Within PBE, CsIr2O6 (space group Fd-3m) is found to have a formation energy of -0.94 eV/atom. La5Cu4P4O4Cl2 (space group I4/mmm) was studied in r²SCAN, where its formation energy equals -2.18 eV/atom. HfTaV4 (space group F-43m) was studied in PBE, where its formation energy equals -0.03 eV/atom. Within r²SCAN, Mn2Fe2GeP (space group P-6) is found to have a largest atomic moment of 3.22 μB, a magnetisation of 1.50 T, a size of the spin polarisation at Fermi level of 55 % and a lead of parallel spins over the best other order of 38.3 meV per magnetic atom. Within r2SCAN+U, Co2F5 (space group C2) (remark: the magnetic order is undecided) is found to have a magnetic moment of 0.57 μB/atom. NiGa4SiS4 (space group I-4) was studied in r²SCAN, where its density equals 4.23 g/cm³ and its cohesive energy equals 3.75 eV/atom. In experiments on Bi2SnTe4 (R-3m), the density is 7.49 g/cm³ (trigonal, calculated from lattice parameters). Bi2SnTe4 (space group R-3m) was studied in HSEsol, where its theoretical least direct gap equals 0.64 eV, its density equals 7.59 g/cm³ and its energy above competing phases equals 0 meV/atom. Within r²SCAN, LuCuSi (space group P63/mmc) is found to have a density of 8.44 g/cm³, an energy above competing phases of 20 meV/atom, a cohesive energy of 4.97 eV/atom and a states at Fermi level of 0.37 per eV per atom. Within r2SCAN+rVV10, RbAuSe2 (space group P2/m) is found to have a density of 6.01 g/cm³ and a cohesive energy of 3.15 eV/atom. CuAlP2Se6 (space group R3) was studied in HSE06, where its theoretical band gap equals 2.37 eV. Within r2SCAN+U, Cd3Cr2O6 (space group C2/m) is found to have a theoretical band gap of 1.54 eV. Within PBE, GdPd2Pb (space group Fm-3m) is found to have a formation energy of -0.66 eV/atom.